Relaxed structures from a DFT study of the reaction W-O + HCl → W-Cl + H-O of one molecule with one W-O bond in amorphous WO3

They can include metastable forms, forms that only their symmetry keeps from distorting, and reference structures, such as a clean host or a free molecule. Many lattices were held, and may come from another functional. Learned potentials proposed many of the starting structures, and made any amorphous part.

A cell of the film with the gas or its products, at a minimum along the reaction's path (1 Cl, 1 H, 81 O and 27 W atoms), relaxed in r2SCAN+rVV10:
110
Lattice="13.3709 -1.4436 -0.6375 -1.4466 11.2492 -0.8458 -0.6031 -0.8131 14.2125" pbc="T T T"
O 10.451 9.067 -0.877
W 4.975 8.294 -0.703
O 6.442 4.545 -0.633
O 10.88 0.461 -0.52
O -0.322 8.324 -0.391
O 12.273 4.41 -0.339
W 1.404 8.773 -0.157
O 5.694 6.967 0.057
O 3.299 8.422 0.102
O 1.895 1.885 0.202
O 5.802 9.716 0.168
W 6.991 0.296 0.422
O 1.333 10.519 0.37
O 4.371 2.758 0.648
W 3.524 1.131 1.018
O 5.237 0.432 1.284
H 0.336 5.182 1.379
O 7.911 1.084 1.601
O 1.276 8.284 1.821
Cl 1.412 4.789 1.992
O 3.028 1.428 2.727
O 6.195 7.39 2.677
O 3.387 9.725 3.027
W 1.779 9.23 3.282
O 2.227 -0.501 4.316
W 6.135 7.06 4.337
O 3.19 3.325 4.378
O 4.428 5.935 4.44
O 6.888 5.345 4.554
W 2.529 1.413 4.686
O 1.679 8.256 4.79
O 7.692 7.833 4.998
O 5.063 8.527 5.093
O 0.985 1.851 5.251
W 3.638 4.659 5.465
O 2.062 5.746 5.469
O 7.963 3.136 5.89
O -0.421 6.808 5.855
O 3.547 1.194 6.05
O 5.251 4.113 6.173
W 7.167 4.569 6.297
W 1.162 7.118 6.371
O 8.513 5.858 6.497
O 5.913 6.709 6.669
W 8.099 7.716 6.91
W 4.912 8.305 6.93
O 3.253 7.654 6.955
O 2.839 4.168 7.13
O 9.625 8.441 7.067
O 6.838 9.014 7.189
O 0.788 8.814 7.252
O 4.542 10.021 7.625
O 1.201 6.043 7.947
O 11.825 4.201 8.237
O 7.167 4.489 8.217
O 8.148 0.672 8.343
O 0.506 3.418 8.474
W -0.027 9.828 8.569
W 1.854 4.424 8.693
O 7.774 7.006 8.711
O 5.122 7.808 8.926
O 0.177 -0.351 8.988
O 2.756 0.069 9.143
O 5.287 1.226 9.099
O -1.159 8.342 9.059
W 11.444 5.467 9.304
O 3.013 2.891 9.351
O 9.658 5.381 9.4
O 3.419 5.654 9.395
W 7.007 0.092 9.45
W 7.553 5.507 9.768
W 3.732 1.361 9.974
W 4.33 6.929 10.231
O 5.823 5.623 10.254
O 2.928 8.197 10.333
O 0.602 9.842 10.296
O 7.884 -0.981 10.567
O 1.422 4.8 10.631
O 7.199 1.461 10.827
O 7.932 3.941 10.752
O 11.031 7.255 10.89
O 8.69 8.971 10.966
O 4.433 -0.248 11.082
O 8.022 6.504 11.336
W 2.292 9.719 11.306
O 9.655 0.781 11.364
O 2.151 1.39 11.439
O 4.614 2.304 11.47
O 10.343 3.276 11.512
O -1.097 6.308 11.504
W 8.629 2.416 11.556
W 9.564 7.463 11.844
O 5.215 7.568 11.819
O 3.247 6.135 12.096
O -0.532 0.775 12.21
O 1.158 8.398 12.345
W 9.308 -0.738 12.354
W 1.918 4.863 12.377
W 11.266 4.573 12.521
O 3.67 9.446 12.469
W 0.875 1.615 12.684
O 0.495 3.387 12.67
O 9.878 5.642 12.85
O 3.071 3.661 13.114
O 8.248 2.468 13.206
O 7.698 -0.841 13.255
W 4.727 2.499 13.282
O 3.087 -0.272 13.381
O 1.007 5.888 13.502
O 5.769 0.971 13.585

A cell of the film with the gas or its products, at a minimum along the reaction's path (1 Cl, 1 H, 81 O and 27 W atoms), relaxed in r2SCAN+rVV10:
110
Lattice="13.3709 -1.4436 -0.6375 -1.4466 11.2492 -0.8458 -0.6031 -0.8131 14.2125" pbc="T T T"
O 10.58 9.341 -0.977
W 5.177 8.315 -0.649
O 10.864 0.572 -0.542
O 6.356 1.817 -0.489
O 6.217 4.578 -0.377
O -0.183 8.239 -0.224
W 1.574 8.619 -0.054
O 11.844 4.683 0.036
O 6.084 7.075 0.05
O 1.944 1.474 0.232
Cl 0.407 3.837 0.249
O 3.493 8.264 0.162
O 5.945 9.753 0.242
W 7.052 0.328 0.513
O 1.528 10.352 0.546
O 4.263 2.684 0.776
W 3.565 0.979 1.146
O 5.34 0.417 1.428
O 8.023 1.118 1.648
O 1.477 8.13 1.933
O 5.85 7.416 2.672
O 3.036 1.336 2.84
O 3.41 9.841 3.098
W 1.844 9.221 3.334
O 0.732 10.661 3.507
W 5.944 7.087 4.332
O 3.09 3.267 4.501
O 6.732 5.385 4.513
O 4.274 5.92 4.507
W 2.456 1.332 4.763
O 7.526 7.895 4.878
O 1.796 8.288 4.876
O 4.906 8.551 5.138
O 0.881 1.743 5.265
W 3.544 4.629 5.555
O 1.978 5.736 5.564
O 7.892 3.208 5.809
O -0.426 6.958 5.88
O 3.422 1.102 6.162
O 5.181 4.156 6.241
W 7.115 4.64 6.254
O 8.467 5.938 6.342
W 1.164 7.198 6.415
O 5.882 6.756 6.66
W 8.057 7.794 6.76
O 9.571 8.557 6.777
W 4.873 8.351 6.981
O 3.236 7.637 7.074
O 6.793 9.074 7.129
O 2.747 4.135 7.236
O 0.826 8.886 7.325
O 4.48 10.052 7.686
O 1.141 6.099 7.993
O 7.248 4.576 8.158
O 7.959 0.778 8.336
O 11.873 4.002 8.482
O 7.88 7.089 8.593
W 0.015 9.774 8.743
W 1.854 4.584 8.81
O 0.513 3.522 8.918
O 5.185 7.856 8.959
O 5.136 1.276 9.223
O -0.939 8.137 9.167
O 0.076 -0.534 9.32
O 2.628 0.125 9.359
O 9.738 5.431 9.388
W 11.538 5.367 9.436
O 3.536 5.633 9.38
W 6.884 0.188 9.502
O 2.922 2.973 9.651
W 7.703 5.616 9.693
W 3.629 1.415 10.193
O 5.958 5.669 10.207
W 4.464 6.903 10.252
O 3.021 8.113 10.446
O 0.696 9.725 10.447
O 7.843 -0.865 10.574
O 1.455 5.312 10.628
O 7.984 4.029 10.697
O 7.139 1.569 10.857
H 0.343 3.316 10.92
O 11.094 7.384 10.856
O 8.697 9.12 10.909
O 4.501 -0.288 11.162
O 8.128 6.637 11.233
O 9.602 0.925 11.378
W 2.416 9.668 11.395
O 4.612 2.31 11.621
W 8.552 2.532 11.609
O -1.143 6.335 11.711
O 2.193 1.258 11.77
O 10.277 3.401 11.751
O 5.33 7.566 11.83
W 9.641 7.66 11.795
O 0.652 3.359 11.852
O 3.487 5.967 12.161
W 9.281 -0.621 12.338
O -0.5 0.717 12.299
W 2.013 4.897 12.319
O 1.293 8.309 12.477
O 3.808 9.376 12.555
W 11.15 4.708 12.772
W 0.8 1.605 12.918
O 9.87 5.937 12.914
O 8.069 2.613 13.233
O 2.87 3.511 13.174
O 7.695 -0.763 13.269
W 4.619 2.463 13.447
O 3.273 -0.392 13.52
O 1.117 5.775 13.554

A cell of the film after the reaction (1 Cl, 1 H, 81 O and 27 W atoms), relaxed in r2SCAN+rVV10:
110
Lattice="13.3709 -1.4436 -0.6375 -1.4466 11.2492 -0.8458 -0.6031 -0.8131 14.2125" pbc="T T T"
O 10.595 9.13 -0.812
W 5.067 8.314 -0.71
O 6.096 4.514 -0.575
O -0.282 8.289 -0.334
O 10.691 0.435 -0.198
O 12.049 4.474 -0.223
W 1.478 8.638 -0.135
O 5.876 7.016 0.008
O 3.395 8.335 0.107
O 5.875 9.736 0.174
O 1.741 1.4 0.435
W 6.942 0.314 0.499
O 1.491 10.395 0.489
O 4.146 2.695 0.668
Cl 1.011 4.031 0.947
W 3.403 0.993 1.119
O 5.273 0.45 1.344
O 7.947 1.116 1.597
O 1.345 8.217 1.854
O 6.229 7.431 2.646
O 3.108 1.357 2.855
O 3.417 9.757 3.022
W 1.821 9.233 3.287
W 6.179 7.096 4.305
O 2.252 -0.516 4.397
O 3.236 3.298 4.418
O 4.497 5.934 4.394
O 6.965 5.4 4.522
W 2.571 1.395 4.788
O 1.765 8.267 4.796
O 7.724 7.895 4.963
O 5.091 8.559 5.06
O 1.02 1.851 5.318
W 3.734 4.66 5.447
O 2.168 5.76 5.473
O -0.328 6.802 5.822
O 8.094 3.195 5.856
O 5.358 4.124 6.12
O 3.566 1.186 6.173
W 7.27 4.613 6.261
O 8.594 5.932 6.448
W 1.243 7.12 6.374
O 5.95 6.759 6.644
W 8.161 7.776 6.867
W 4.964 8.357 6.899
O 3.295 7.727 6.956
O 9.674 8.53 7
O 2.966 4.172 7.127
O 6.885 9.063 7.156
O 0.813 8.801 7.27
O 1.28 6.024 7.923
O 7.24 4.558 8.156
O 11.908 4.142 8.313
O 8.329 0.723 8.381
O 0.577 3.407 8.381
O 6.084 -1.163 8.451
W 0.011 9.794 8.608
W 1.93 4.393 8.658
O 7.857 7.07 8.672
O 5.144 7.873 8.904
O 0.216 -0.381 9.038
O 5.387 1.278 8.966
O -1.095 8.304 9.113
O 2.798 0.043 9.169
W 11.495 5.425 9.348
W 7.177 0.083 9.447
O 3.022 2.822 9.357
O 9.711 5.377 9.384
O 3.484 5.653 9.368
W 7.611 5.579 9.738
W 3.886 1.313 9.869
O 5.881 5.692 10.188
W 4.346 6.973 10.189
O 0.653 9.83 10.331
O 2.928 8.177 10.365
O 8.059 -0.975 10.54
O 1.434 4.836 10.542
O 7.889 3.936 10.649
O 7.183 1.435 10.832
O 11.033 7.298 10.935
O 4.499 -0.281 11.034
O 8.645 9.011 11.149
O 8.105 6.504 11.303
W 2.32 9.766 11.343
O 4.384 2.166 11.491
H -0.209 3.502 11.474
O 9.624 0.883 11.632
W 8.542 2.495 11.602
O 10.246 3.37 11.575
O -1.118 6.297 11.581
O 5.24 7.566 11.788
W 9.605 7.529 11.928
O 1.54 1.345 12.045
O 3.288 6.077 12.086
O 12.276 -0.355 12.24
W 1.908 4.906 12.303
O 0.149 3.605 12.373
O 1.196 8.404 12.411
O 3.693 9.413 12.494
W 9.292 -0.678 12.552
W 11.186 4.633 12.624
O 2.819 3.569 13.04
O 9.837 5.751 12.961
O 7.589 -0.773 13.205
O 8.032 2.691 13.204
W 0.409 1.783 13.299
W 4.51 2.365 13.335
O 3.159 -0.252 13.401
O 1.043 5.868 13.539
O 5.696 0.991 13.622

A cell of the film after the gas was taken out (81 O and 27 W atoms), relaxed in r2SCAN+rVV10:
108
Lattice="13.3709 -1.4436 -0.6375 -1.4466 11.2492 -0.8458 -0.6031 -0.8131 14.2125" pbc="T T T"
O 10.465 9.11 -0.895
W 4.988 8.295 -0.708
O 10.887 0.487 -0.551
O 6.463 4.537 -0.624
O 12.199 4.402 -0.366
O -0.309 8.307 -0.376
W 1.418 8.758 -0.139
O 5.718 6.966 0.038
O 3.32 8.421 0.11
O 1.916 1.913 0.242
O 5.825 9.717 0.156
W 7.018 0.293 0.4
O 1.35 10.501 0.396
O 4.393 2.748 0.649
W 3.553 1.117 1.028
O 5.262 0.425 1.282
O 7.94 1.087 1.574
O 1.303 8.255 1.839
O 3.055 1.415 2.741
O 6.157 7.375 2.669
O 3.383 9.742 3.043
W 1.78 9.228 3.292
O 2.213 -0.511 4.318
W 6.112 7.051 4.331
O 3.17 3.321 4.386
O 4.403 5.929 4.447
O 6.864 5.338 4.55
W 2.53 1.399 4.691
O 1.683 8.257 4.802
O 7.67 7.831 4.979
O 5.041 8.521 5.087
O 0.985 1.841 5.253
W 3.623 4.652 5.476
O 2.044 5.741 5.476
O 7.949 3.136 5.891
O -0.427 6.821 5.865
O 3.548 1.182 6.054
O 5.237 4.111 6.18
W 7.157 4.571 6.298
W 1.158 7.119 6.385
O 8.504 5.861 6.479
O 5.902 6.709 6.665
W 8.089 7.719 6.891
W 4.901 8.306 6.924
O 3.244 7.646 6.961
O 9.614 8.45 7.03
O 2.823 4.163 7.139
O 6.826 9.016 7.171
O 0.79 8.818 7.262
O 4.53 10.021 7.62
O 1.19 6.041 7.959
O 11.809 4.179 8.241
O 7.167 4.501 8.214
O 8.131 0.672 8.301
O 0.494 3.416 8.49
W -0.033 9.82 8.584
W 1.842 4.422 8.708
O 7.778 7.016 8.694
O 5.115 7.815 8.921
O 0.161 -0.366 9.015
O 5.273 1.216 9.103
O -1.149 8.319 9.062
O 2.74 0.069 9.163
W 11.446 5.449 9.308
W 7.006 0.098 9.428
O 3.004 2.89 9.363
O 9.656 5.39 9.408
O 3.414 5.655 9.393
W 7.56 5.524 9.766
W 3.724 1.361 9.987
O 5.823 5.635 10.246
W 4.333 6.927 10.225
O 2.923 8.197 10.334
O 0.594 9.832 10.313
O 7.896 -0.969 10.542
O 1.421 4.801 10.643
O 7.21 1.474 10.791
O 7.908 3.96 10.756
O 11.043 7.259 10.894
O 8.707 8.988 10.944
O 4.419 -0.245 11.1
O 9.666 0.797 11.329
O 8.02 6.536 11.32
W 2.289 9.706 11.311
O 2.17 1.389 11.464
O 4.625 2.314 11.47
W 8.637 2.43 11.532
O 10.327 3.316 11.467
O -1.084 6.308 11.503
W 9.575 7.479 11.841
O 5.215 7.578 11.81
O 3.252 6.136 12.097
O -0.508 0.759 12.246
W 9.322 -0.723 12.321
W 1.929 4.861 12.388
O 1.166 8.38 12.361
W 11.246 4.596 12.521
O 3.671 9.449 12.47
W 0.895 1.609 12.713
O 0.514 3.378 12.682
O 9.859 5.678 12.854
O 3.087 3.666 13.13
O 7.712 -0.845 13.229
O 8.264 2.459 13.185
W 4.743 2.497 13.282
O 3.067 -0.292 13.401
O 1.037 5.867 13.544
O 5.779 0.962 13.569

A cell of the film with the gas or its products, at a minimum along the reaction's path (1 Cl, 1 H, 81 O and 27 W atoms), relaxed in r2SCAN+rVV10:
110
Lattice="11.4241 1.3302 -2.0647 1.1292 13.9252 0.4156 -1.9872 0.5118 13.5165" pbc="T T T"
O 11.599 9.216 -1.19
O 6.876 12.15 -0.606
O 8.94 2.514 -0.414
O 9.626 11.273 -0.306
O 5.298 6.164 0.004
O 4.329 9.693 -0.029
O 8.732 13.958 0.034
O 7.079 8.985 0.208
O 1.613 10.389 0.242
W 7.612 1.737 0.301
W 1.757 8.455 0.718
O 4.592 12.523 0.736
O 2.854 6.965 1.006
W 5.654 9.273 1.094
O 6.607 3.083 1.212
O 4.02 4.339 1.544
W 4.472 6.094 1.489
H 10.134 12.777 1.695
O 8.326 1.351 2.008
O 4.492 1.927 2.073
O 5.22 7.828 2.14
O 5.962 10.732 2.164
O 6.635 13.457 2.152
O 2.174 9.233 2.405
Cl 9.417 11.993 2.413
W 5.242 12.522 2.456
W 5.529 3.469 2.704
O 1.718 2.479 2.786
O 5.855 5.273 2.771
O 0.798 11.668 2.776
O 4.162 13.881 3.196
O 3.565 11.371 3.289
W 3.136 1.756 3.365
O 10.033 9.41 3.417
O 3.348 6.251 3.522
W 1.94 10.699 3.584
O 6.846 2.647 3.727
W 8.354 1.365 3.892
O 4.23 3.217 4.084
O 10.553 6.192 4.07
O 10.708 13.923 4.343
O 9.541 2.555 4.446
O 5.969 12.128 4.356
O 8.128 13.806 4.518
O 0.733 6.632 4.623
O 1.045 9.357 4.667
W 2.553 5.941 5.038
O 2.915 1.218 5.175
O 1.649 4.321 5.198
O 8.517 11.183 5.234
O 1.794 11.623 5.393
W 7.193 12.604 5.542
W 0.288 8.046 5.7
O 7.933 1.362 5.912
O 3.97 5.222 6.066
W 10.103 11.549 6.13
O 2.534 7.376 6.186
O 0.618 2.173 6.305
O 6.364 14.154 6.261
W 0.464 4.008 6.743
W 3.913 1.152 6.775
O 8.883 12.871 6.949
O 0.089 10.039 6.968
O 6.488 11.663 7.034
W 1.113 11.885 7.05
O 3.286 2.914 7.23
O 10.318 10.348 7.302
O 1.452 13.636 7.353
O 0.37 7.457 7.506
W 9.919 14.427 7.627
O 1.611 5.105 7.721
W 4.047 4.568 7.821
W -0.053 1.366 7.942
O 5.342 1.644 7.95
O 5.729 4.409 7.961
O 2.352 11.23 8.113
O 4.303 13.834 8.084
O -0.456 3.174 8.253
O 3.685 6.274 8.518
W 1.953 7.085 8.492
O -0.191 11.775 8.701
O 2.608 8.765 8.763
O 1.341 1.305 8.903
W 6.501 11.414 8.936
O 7.734 10.256 9.025
O 4.839 10.59 8.96
O 10.369 12.892 9.039
O 7.235 13.167 8.972
O 9.091 15.112 9.035
O -0.04 14.232 9.546
O 3.674 3.857 9.669
W 3.203 10.239 9.928
W 7.202 14.798 9.924
O 1.324 6.689 10.011
O 6.376 2.667 10.248
O 1.44 10.341 10.617
O 6.322 11.816 10.829
O 3.412 11.958 10.803
O 5.699 14.552 10.788
W 4.97 3.643 10.924
O 3.885 9.22 11.093
O 8.067 13.811 11.333
O 5.535 5.18 11.367
O 3.077 14.591 11.91
W 0.292 10.885 12.024
O 1.282 12.429 12.171
W 6.719 12.879 12.316
O 4.329 2.768 12.38
O 0.067 8.998 12.357
W 3.124 12.969 12.368

A cell of the film with the gas or its products, at a minimum along the reaction's path (1 Cl, 1 H, 81 O and 27 W atoms), relaxed in r2SCAN+rVV10:
110
Lattice="11.4241 1.3302 -2.0647 1.1292 13.9252 0.4156 -1.9872 0.5118 13.5165" pbc="T T T"
O 11.632 9.206 -1.209
O 6.923 12.148 -0.589
O 8.982 2.536 -0.399
O 9.703 11.301 -0.313
O 5.329 6.124 0.008
O 4.338 9.675 -0.02
O 8.73 13.982 0.042
O 7.091 8.979 0.207
O 1.631 10.389 0.239
W 7.639 1.765 0.294
W 1.788 8.449 0.705
O 4.623 12.517 0.742
O 2.882 6.955 0.98
W 5.668 9.255 1.098
O 6.614 3.086 1.215
O 4.024 4.32 1.549
W 4.487 6.071 1.484
O 8.319 1.351 2.008
O 4.505 1.904 2.081
O 5.24 7.804 2.134
O 5.962 10.713 2.177
O 6.649 13.416 2.194
H 8.296 12.769 2.265
O 2.203 9.222 2.396
Cl 9.232 11.887 2.414
W 5.223 12.491 2.47
W 5.537 3.451 2.715
O 0.883 11.689 2.71
O 1.725 2.464 2.788
O 5.854 5.255 2.787
O 4.159 13.861 3.196
O 3.608 11.344 3.303
W 3.143 1.74 3.367
O 10.021 9.402 3.406
O 3.339 6.255 3.498
W 1.956 10.698 3.565
O 6.848 2.63 3.735
W 8.374 1.351 3.888
O 4.228 3.2 4.089
O 10.552 6.189 4.062
O 10.725 13.914 4.317
O 9.558 2.547 4.43
O 5.982 12.113 4.379
O 8.155 13.776 4.523
O 0.727 6.646 4.611
O 0.975 9.379 4.61
W 2.546 5.956 5.017
O 2.923 1.194 5.175
O 1.646 4.333 5.176
O 8.516 11.146 5.311
O 1.81 11.605 5.377
W 7.208 12.588 5.559
W 0.276 8.065 5.682
O 7.956 1.355 5.901
O 3.968 5.235 6.037
W 10.123 11.543 6.149
O 2.537 7.399 6.156
O 0.631 2.177 6.284
O 6.393 14.164 6.255
W 0.471 4.012 6.725
W 3.937 1.149 6.766
O 0.084 10.036 6.949
W 1.128 11.877 7.033
O 8.908 12.871 6.969
O 6.487 11.687 7.06
O 3.307 2.917 7.207
O 10.384 10.363 7.331
O 1.468 13.629 7.329
O 0.378 7.468 7.488
W 9.942 14.433 7.627
O 1.619 5.114 7.697
W 4.062 4.577 7.789
W -0.03 1.362 7.92
O 5.362 1.66 7.944
O 5.746 4.424 7.916
O 2.366 11.226 8.099
O 4.342 13.831 8.086
O -0.434 3.169 8.24
O 3.695 6.283 8.485
W 1.963 7.091 8.467
O 2.624 8.769 8.749
O -0.173 11.778 8.683
O 1.367 1.299 8.877
O 7.759 10.276 9.031
O 4.865 10.593 8.976
W 6.522 11.43 8.961
O 10.411 12.923 9.042
O 7.264 13.184 8.985
O 9.113 15.132 9.025
O -0.015 14.233 9.531
O 3.704 3.876 9.644
W 3.22 10.232 9.921
W 7.222 14.822 9.916
O 1.338 6.691 9.987
O 6.407 2.694 10.234
O 1.466 10.358 10.612
O 6.358 11.836 10.845
O 3.451 11.956 10.806
O 5.724 14.578 10.786
W 5.004 3.679 10.898
O 3.889 9.206 11.086
O 5.574 5.218 11.323
O 8.096 13.846 11.339
O 3.129 14.585 11.908
W 0.324 10.9 12.031
O 1.33 12.429 12.187
O 0.096 9.009 12.344
W 6.775 12.905 12.332
O 4.373 2.815 12.365
W 3.179 12.963 12.366

A cell of the film after the reaction (1 Cl, 1 H, 81 O and 27 W atoms), relaxed in r2SCAN+rVV10:
110
Lattice="11.4241 1.3302 -2.0647 1.1292 13.9252 0.4156 -1.9872 0.5118 13.5165" pbc="T T T"
O 11.464 9.274 -1.144
O 6.742 12.047 -0.577
O 8.871 2.338 -0.402
O 9.332 11.114 -0.108
O 5.05 6.162 -0.026
O 4.218 9.664 -0.011
O 6.965 8.869 0.131
O 8.569 13.845 0.095
O 1.479 10.389 0.223
W 7.519 1.621 0.334
W 1.627 8.497 0.776
O 4.555 12.476 0.82
W 5.579 9.198 1.06
O 6.513 3.005 1.203
O 2.705 7.009 1.154
W 4.327 6.058 1.512
O 3.886 4.302 1.56
Cl 11.068 12.572 1.592
O 8.232 1.308 2.049
H 0.972 12.456 1.97
O 4.416 1.853 2.087
O 5.157 7.775 2.129
O 5.966 10.641 2.127
O 6.686 13.353 2.189
O 1.85 12.226 2.314
O 1.986 9.395 2.431
W 5.294 12.425 2.514
W 5.442 3.418 2.687
O 5.777 5.221 2.705
O 1.638 2.281 2.845
O 10.297 9.899 3.066
O 4.227 13.744 3.32
W 3.101 1.654 3.425
O 3.729 11.162 3.549
O 3.389 6.213 3.583
W 1.991 10.856 3.598
O 6.753 2.63 3.738
W 8.279 1.356 3.925
O 10.441 6.287 3.968
O 4.138 3.179 4.072
O 6.069 11.985 4.372
O 10.667 13.943 4.388
O 9.439 2.579 4.467
O 0.826 6.771 4.567
O 8.087 13.791 4.555
O 1.617 9.444 4.897
W 2.553 5.905 5.078
O 2.895 1.179 5.247
O 1.552 4.36 5.173
O 8.618 11.192 5.222
O 1.863 11.88 5.405
W 0.459 8.224 5.621
W 7.216 12.541 5.597
O 7.851 1.371 5.963
O 3.933 5.132 6.128
W 10.171 11.607 6.134
O 0.517 2.249 6.316
O 2.581 7.298 6.277
O 6.273 14.004 6.314
W 0.308 4.085 6.71
W 3.881 1.089 6.867
O 0.156 10.168 6.958
W 1.135 11.995 7.045
O 8.88 12.873 6.951
O 6.576 11.532 7.082
O 3.274 2.852 7.3
O 10.401 10.394 7.292
O 0.327 7.562 7.393
O 1.395 13.743 7.426
W 9.885 14.444 7.649
O 1.475 5.133 7.692
W 3.984 4.523 7.895
W -0.165 1.468 7.968
O 5.327 1.502 8.014
O 5.663 4.374 8.09
O 2.353 11.307 8.12
O -0.645 3.276 8.199
O 4.201 13.827 8.188
W 1.877 7.117 8.441
O 3.568 6.223 8.573
O 2.552 8.786 8.748
O -0.188 11.855 8.758
O 1.218 1.487 8.948
O 4.804 10.586 8.971
W 6.514 11.304 8.983
O 10.308 12.83 9.034
O 7.696 10.099 9.126
O 7.274 13.037 9.054
O 9.06 15.039 9.103
O -1.258 0.397 9.167
O 3.58 3.8 9.729
O 1.153 6.737 9.924
W 3.154 10.255 9.922
W 7.188 14.661 10.026
O 6.308 2.548 10.3
O 1.379 10.311 10.628
O 3.313 11.947 10.835
O 5.642 14.415 10.809
O 6.288 11.693 10.893
W 4.904 3.552 10.951
O 3.832 9.218 11.072
O 5.487 5.073 11.424
O 7.988 13.699 11.47
W 0.216 10.816 12.019
O 2.972 14.557 11.982
O 1.171 12.399 12.216
O 4.253 2.672 12.391
O -0.021 8.949 12.418
W 6.574 12.74 12.407
W 2.987 12.93 12.425
